DFT (PBEsol) predicts that wurtzite AlN co-doped with Mg (8.33% of cation sites) and Sn (8.33% of cation sites) (zero stress, one Al40Mg4Sn4N48 special quasirandom structure (SQS), single-domain) (remark: not checked against measurements) has a C11 of 341 GPa, a C12 of 128 GPa, a C13 of 104 GPa, a C33 of 312 GPa and a C44 of 99 GPa.

RPBE//rev-vdW-DF2 predicts that N-adatom-covered HfSi(210) (Si-terminated, axes b < c < a) (A = 1.07 nm²) (remark: not checked against measurements; the surface itself rearranges; at best metastable in rev-vdW-DF2; lies above a mixture of thinner and denser layers in rev-vdW-DF2) has an average formation energy per adsorbed species at 12.2 per square nanometre, relative to N2 in the gas phase of -0.52 eV and an average formation energy per adsorbed species at 13.1 per square nanometre, relative to N2 in the gas phase of -0.57 eV.

PBEsol on r2SCAN geometries predicts that 1/3[-12-10](10-10) slip in CdS in P6_3mc (interplanar spacing at the slip plane 2.35 Å, 2% biaxial tensile strain in the slip plane) (remark: not checked against measurements) has a γus (normal relaxation only) of 637 mJ/m².

HSE06+D3(BJ)//r2SCAN+rVV10 predicts that a single Pt adatom on monolayer h-BN (unreacted with the surface) (remark: the same calculation in r2SCAN+rVV10 missed its lab check) has an energy gain on adsorption of an isolated atom, E(slab) + E(free atom) − E(adatom/slab) of 1.49 eV.

r2SCAN+rVV10 gives a loss peak (mostly the scissor of NH2 bonded to Al) in the infrared difference spectrum (after less before, reacting groups only, field normal to the surface, 20 cm-1 line width) of the step N-H* + HfCl4 → N-HfCl3* + HCl on AlN(10-10), with one NH2 on each top Al and one H on each top N (0.9 nm² cell) (remark: not checked against measurements; noisy force constants; the product may have lower forms) an IIR lost per cell (one line of equal height) of 98 km/mol.

CCSD(T)//ωB97X-D3(BJ) gives the gas-phase dissociative electron attachment e⁻ + GeH3Et → GeH3 + C2H5⁻ (remark: not checked against measurements) a 0 K thermochemical threshold energy of 3.41 eV.

RPBE on rescaled r2SCAN geometries predicts that a free-standing 0.71 nm thick (100) film of CoSi2 in Fm-3m (5 atomic layers, both faces Si-terminated, with 7.1 H atoms/nm² adsorbed in an ordered layer on the top face) has a DOS(EF) normalised by the number of atoms in the conductor of 0.347 states/(eV atom).

hybrid DFT (HSE06) predicts that wurtzite-structure ZnO with 4.17% cation-site occupancy by lanthanum and 2.08% charge-compensating metal-site vacancies (zero stress, one Zn45La2O48 special quasirandom structure (SQS), single-domain) (remark: not checked against measurements) has a C11 of 189 GPa, a C12 of 106 GPa, a C13 of 93 GPa, a C33 of 200 GPa and a C44 of 40 GPa.